Simulation summary

formula & symmetry & functional & formation energy per atom [eV per atom] \\
\hline
V2OBr3 & No. 11 & r²SCAN+U+rVV10 & -1.40 \\
Lu2Co2Al & Immm & DFT (r2SCAN) & -0.34 \\